At the r²SCAN+U level, K2Co(SeO3)2 (C2/m) shows a formation energy of -1.34 eV atom⁻¹.

According to r2SCAN meta-GGA, the Ca-Rh-Be compound Ca2Rh2Be (C2/c) has a formation energy of -0.43 eV atom⁻¹.

According to r²SCAN+rVV10, BaTh(PO4)2 (C2/c) has a volume per atom of 13.3 Å^3/atom.

At the HSE06 hybrid DFT level, Cu3TaSeS3 (R3m) shows a formation energy of -0.32 eV atom⁻¹.

At the r2SCAN meta-GGA level, Ru3BeSi2 (I4/mmm) shows a formation energy of -0.61 eV atom⁻¹.

According to r²SCAN+D4, H2S3O4Cl8 (C2) has a density ρ of 1.88 g cm⁻³.

At the GGA-PBE level, Sc3BSb (Pm-3m) shows a volume per atom of 19.9 Å^3/atom.

At the GGA-PBE level, SrSiF6 (R-3) shows a magnetization M of 0.00 μ_B/atom.